DFT results

crystal; case; functional; remark; result
wurtzite AlN with 16.7% Zn and 16.7% Hf on the cation sublattice; +3% biaxially strained (0001) film, disorder represented by a single Al32Zn8Hf8N48 SQS, concerted polarization flip through the flat-layered hexagonal structure; DFT-LDA; not checked against measurements; "activation barrier for ferroelectric switching 120.3 meV per formula unit; relative energy of the reversed state (initial state = 0, dopants not redistributed) -6.8 meV per formula unit; ½ΔP on switching, c-axis component 101.3 μC/cm2"
cation-codoped polar orthorhombic ZrO2 containing Al (6.25% of cation sites) and Ta (6.25% of cation sites); (001) film, εxx = εyy = -2%, single SQS cell (Zr28Al2Ta2O64), lowest unconstrained switching pathway found, 32 f.u. switched; HSE06 on r2SCAN+rVV10 geometries; not checked against measurements; activation barrier for ferroelectric switching 24.3 meV per formula unit
nitrogen-doped polar orthorhombic Hf0.5Zr0.5O2 (space group Pca2_1), N on 3.12% of anion sites, compensating V_O on 1.56% of O sites; (001) epitaxial film, biaxial strain of 0%, alloy modelled by one Hf16Zr16O61N2 SQS, spatially uniform switching where the spacer layers turn polar and the polar layers turn into spacers; GGA-PBEsol; not checked against measurements; "activation barrier for ferroelectric switching 64.2 meV per formula unit; relative energy of the reversed state (initial state = 0, dopants not redistributed) 35.0 meV per formula unit; ½ΔP on switching, c-axis component 52.1 μC/cm2"
polar o-phase Hf0.5Zr0.5O2 (Pca2_1) doped with Mg on 3.12% of cation sites, with 1.56% of the O sites vacant for charge compensation and a further 1.56% vacant uncompensated; no applied stress, one quasirandom Zr16Hf15MgO62 supercell, single-domain homogeneous reversal by way of the T phase (P4_2/nmc); HSE06 on r2SCAN+rVV10 geometries; not checked against measurements; activation barrier for ferroelectric switching 48.6 meV per formula unit
polar orthorhombic ZrO2 with Ce substituting for 12.5% of the cations; uniform cation-plane-crossing switching path through Pbcm (oxygen crosses), (001) film, ε_biax = 0%, one quasirandom Zr28Ce4O64 cell; DFT-LDA; not checked against measurements; "activation barrier for ferroelectric switching 136.1 meV per formula unit; relative energy of the reversed state (initial state = 0, dopants not redistributed) -0.2 meV per formula unit; ½ΔP on switching, c-axis component 71.8 μC/cm2"
wurtzite GaN with 4.17% Zn and 4.17% Sn on the cation sublattice; zero stress, single Ga44Zn2Sn2N48 SQS, homogeneous polarization switching via the nonpolar h-BN-like phase; r2SCAN+rVV10; not checked against measurements; "activation barrier for ferroelectric switching 462.3 meV per formula unit; relative energy of the reversed state (initial state = 0, dopants not redistributed) 1.3 meV per formula unit; ½ΔP on switching, c-axis component 132.7 μC/cm2"
In-substituted wurtzite GaN (16.7% cation-site substitution); (0001) film, εxx = εyy = -2%, single SQS cell (Ga40In8N48), lowest unconstrained switching pathway found, 48 f.u. switched; HSE06 on r2SCAN+rVV10 geometries; not checked against measurements; activation barrier for ferroelectric switching 119.2 meV per formula unit
cation-codoped polar orthorhombic ZrO2 containing Ba (6.25% of cation sites) and W (6.25% of cation sites); zero stress, single Zr28Ba2W2O64 SQS, homogeneous polarization switching via Pbcm, O ions crossing the cation planes; GGA-PBEsol; not checked against measurements; "activation barrier for ferroelectric switching 103.9 meV per formula unit; relative energy of the reversed state (initial state = 0, dopants not redistributed) -2.3 meV per formula unit; ½ΔP on switching, c-axis component 75.1 μC/cm2"
Pca2₁ Hf0.5Zr0.5O2; (011) layer under equibiaxial strain of -3%, one Hf16Zr16O64 special quasi-random cell, domain-wall-free polarization reversal through the tetragonal phase; GGA-PBEsol; not checked against measurements; "activation barrier for ferroelectric switching 48.4 meV per formula unit; ½ΔP on switching, c-axis component 59.8 μC/cm2"
wurtzite Al0.75Sc0.25N with substitutional Ca (2.08% of cations) and substitutional O (2.08% of anions); zero stress, single Al35Sc12CaN47O SQS, homogeneous polarization switching via the nonpolar h-BN-like phase; GGA-PBEsol; not checked against measurements; "activation barrier for ferroelectric switching 94.1 meV per formula unit; relative energy of the reversed state (initial state = 0, dopants not redistributed) 10.8 meV per formula unit; ½ΔP on switching, c-axis component 113.8 μC/cm2"
cation-codoped polar orthorhombic Hf0.5Zr0.5O2 containing Al (6.25% of cation sites) and Ta (6.25% of cation sites); (001) layer under equibiaxial strain of 0%, one Hf14Zr14Al2Ta2O64 special quasi-random cell, domain-wall-free polarization reversal through the tetragonal phase; DFT-LDA; "not checked against measurements; the tetragonal structure is distorted"; "activation barrier for ferroelectric switching 45.1 meV per formula unit; relative energy of the reversed state (initial state = 0, dopants not redistributed) 3.4 meV per formula unit; ½ΔP on switching, c-axis component 52.4 μC/cm2"
wurtzite AlN with 16.7% Mg and 16.7% Ti on the cation sublattice; -1% biaxially strained (0001) film, disorder represented by a single Al32Mg8Ti8N48 SQS, concerted polarization flip through the flat-layered hexagonal structure; GGA-PBEsol; not checked against measurements; "activation barrier for ferroelectric switching 292.2 meV per formula unit; relative energy of the reversed state (initial state = 0, dopants not redistributed) -1.2 meV per formula unit; ½ΔP on switching, c-axis component 128.8 μC/cm2"
wurtzite GaN with Ca on 12.5% of the cation sites and Ge on 12.5% of the cation sites; stress-free, one quasi-random Ga36Ca6Ge6N48 cell, uniform polarization reversal through the layered hexagonal structure; r2SCAN+rVV10; not checked against measurements; "activation barrier for ferroelectric switching 398.8 meV per formula unit; relative energy of the reversed state (initial state = 0, dopants not redistributed) -3.3 meV per formula unit; ½ΔP on switching, c-axis component 127.7 μC/cm2"
cation-deficient wurtzite AlN with 2.08% of cation sites vacant to compensate Si on 6.25% of cation sites; -1% biaxially strained (0001) film, disorder represented by a single Al44Si3N48 SQS, concerted polarization flip through the flat-layered hexagonal structure; GGA-PBEsol; not checked against measurements; "activation barrier for ferroelectric switching 442.5 meV per formula unit; relative energy of the reversed state (initial state = 0, dopants not redistributed) -0.2 meV per formula unit; ½ΔP on switching, c-axis component 140.4 μC/cm2"
polar orthorhombic HfO2 with Ti substituting for 12.5% of the cations; (001) film, εxx = εyy = -2%, single SQS cell (Hf28Ti4O64), lowest unconstrained switching pathway found, 32 f.u. switched; DFT-LDA; "not checked against measurements; the path passes a structure below both polar states"; activation barrier for ferroelectric switching 24.0 meV per formula unit
polar orthorhombic (Pca21) ZrO2 with Sc on 6.25% of the cation sites and H on 3.12% of the anion sites; stress-free, one quasi-random Zr30Sc2O62H2 cell, uniform polarization reversal with oxygen crossing the cation planes, through Pbcm; GGA-PBEsol; not checked against measurements; "activation barrier for ferroelectric switching 127.7 meV per formula unit; relative energy of the reversed state (initial state = 0, dopants not redistributed) -0.1 meV per formula unit; ½ΔP on switching, c-axis component 65.2 μC/cm2"
S-substituted polar orthorhombic ZrO2 (Pca2_1) with S on 6.25% of the anion sites; σ = 0, Zr32O60S4 cell, uniform +P → tetragonal → −P switching; HSE06 on r2SCAN+rVV10 geometries; "not checked against measurements; the tetragonal structure is distorted"; activation barrier for ferroelectric switching 95.5 meV per formula unit
polar Pca2₁ ZrO2 containing Lu on 6.25% of cation sites together with compensating O-site vacancies on 1.56% of O sites; (001) epitaxial film, biaxial strain of +2%, alloy modelled by one Zr30Lu2O63 SQS, spatially uniform switching where the spacer layers turn polar and the polar layers turn into spacers; r²SCAN; not checked against measurements; "activation barrier for ferroelectric switching 11.7 meV per formula unit; relative energy of the reversed state (initial state = 0, dopants not redistributed) 6.4 meV per formula unit; ½ΔP on switching, c-axis component 38.2 μC/cm2"
cation-codoped polar orthorhombic ZrO2 containing Ge (3.12% of cation sites) and Sn (3.12% of cation sites); σ = 0, Zr30GeSnO64 SQS (one configuration), lowest path found for P reversal of 32 f.u., no constraint on the path; GGA-PBEsol; not checked against measurements; activation barrier for ferroelectric switching 17.4 meV per formula unit
polar orthorhombic (Pca21) HfO2 with Lu on 6.25% of the cation sites and compensating vacancies on 1.56% of the O sites; (001) film at 0% biaxial strain, one quasi-random Hf30Lu2O63 cell, lowest unconstrained path found for polarization reversal in 32 formula units; GGA-PBEsol; "not checked against measurements; the path passes a structure below both polar states"; activation barrier for ferroelectric switching 30.8 meV per formula unit
wurtzite ZnO with 25% Li and 25% In on the cation sublattice; zero stress, single Zn24Li12In12O48 SQS, homogeneous polarization switching via the nonpolar h-BN-like phase; HSE06 on r2SCAN+rVV10 geometries; not checked against measurements; activation barrier for ferroelectric switching 54.0 meV per formula unit
nitrogen-doped polar orthorhombic ZrO2 (space group Pca2_1), N on 3.12% of anion sites, compensating V_O on 1.56% of O sites; film normal (111), -2% biaxial strain, Zr32O61N2 supercell, collective polarization reversal through Pbcm (No. 57), oxygen crossing the cation planes; r²SCAN; not checked against measurements; "activation barrier for ferroelectric switching 145.5 meV per formula unit; relative energy of the reversed state (initial state = 0, dopants not redistributed) 19.0 meV per formula unit; ½ΔP on switching, c-axis component 67.8 μC/cm2"
polar Pca2₁ Hf0.5Zr0.5O2 containing Zn on 3.12% of cation sites together with compensating O-site vacancies on 1.56% of O sites; (111) film, εxx = εyy = 0%, single SQS cell (Zr16Hf15ZnO63), lowest unconstrained switching pathway found, 32 f.u. switched; r2SCAN+rVV10; not checked against measurements; activation barrier for ferroelectric switching 39.9 meV per formula unit
Cr-substituted wurtzite GaN (8.33% cation-site substitution); σ = 0, Ga44Cr4N48 SQS (one configuration), lowest path found for P reversal of 48 f.u., no constraint on the path; GGA-PBEsol; not checked against measurements; activation barrier for ferroelectric switching 104.5 meV per formula unit
wurtzite GaN with Mg on 25% of the cation sites and Ge on 25% of the cation sites; stress-free, one quasi-random Ga24Mg12Ge12N48 cell, lowest unconstrained path found for polarization reversal in 48 formula units; DFT-LDA; not checked against measurements; activation barrier for ferroelectric switching 105.0 meV per formula unit
polar Pca2₁ HfO2 containing Tm on 6.25% of cation sites together with compensating O-site vacancies on 1.56% of O sites; zero stress, single Hf30Tm2O63 SQS, homogeneous polarization switching via Pbcm, O ions crossing the cation planes; GGA-PBEsol; not checked against measurements; "activation barrier for ferroelectric switching 166.6 meV per formula unit; relative energy of the reversed state (initial state = 0, dopants not redistributed) 2.6 meV per formula unit; ½ΔP on switching, c-axis component 67.0 μC/cm2"
oxygen-doped wurtzite Al0.75Sc0.25N (6.25% of the anion sites) with 2.08% compensating cation vacancies; -1% biaxially strained (0001) film, disorder represented by a single Al35Sc12N45O3 SQS, concerted polarization flip through the flat-layered hexagonal structure; r²SCAN; not checked against measurements; "activation barrier for ferroelectric switching 359.8 meV per formula unit; relative energy of the reversed state (initial state = 0, dopants not redistributed) 10.9 meV per formula unit"
wurtzite AlN with 8.33% Ca and 8.33% Hf on the cation sublattice; (0001) film, εxx = εyy = -2%, single SQS cell (Al40Ca4Hf4N48), lowest unconstrained switching pathway found, 48 f.u. switched; DFT-LDA; not checked against measurements; activation barrier for ferroelectric switching 80.6 meV per formula unit
wurtzite BeO with Mg on 8.33% of the cation sites; stress-free, one quasi-random Be44Mg4O48 cell, uniform polarization reversal through the layered hexagonal structure; DFT-LDA; not checked against measurements; "activation barrier for ferroelectric switching 299.0 meV per formula unit; relative energy of the reversed state (initial state = 0, dopants not redistributed) 0.3 meV per formula unit"
wurtzite AlN with 12.5% B and 12.5% La on the cation sublattice; zero stress, single Al36B6La6N48 SQS, homogeneous polarization switching via the nonpolar h-BN-like phase; DFT-LDA; not checked against measurements; "activation barrier for ferroelectric switching 249.5 meV per formula unit; relative energy of the reversed state (initial state = 0, dopants not redistributed) -24.6 meV per formula unit; ½ΔP on switching, c-axis component 130.5 μC/cm2"
wurtzite Al0.75Sc0.25N with substitutional Hf (2.08% of cations) and substitutional C (2.08% of anions); zero stress, single Al35Sc12HfCN47 SQS, homogeneous polarization switching via the nonpolar h-BN-like phase; DFT-LDA; not checked against measurements; "activation barrier for ferroelectric switching 72.8 meV per formula unit; relative energy of the reversed state (initial state = 0, dopants not redistributed) 1.9 meV per formula unit; ½ΔP on switching, c-axis component 113.1 μC/cm2"
cation-codoped polar orthorhombic ZrO2 containing Mg (3.12% of cation sites) and W (3.12% of cation sites); zero stress, single Zr30MgWO64 SQS, homogeneous polarization switching via Pbcm, O ions crossing the cation planes; r2SCAN+rVV10; not checked against measurements; "activation barrier for ferroelectric switching 128.3 meV per formula unit; relative energy of the reversed state (initial state = 0, dopants not redistributed) -1.3 meV per formula unit; ½ΔP on switching, c-axis component 67.9 μC/cm2"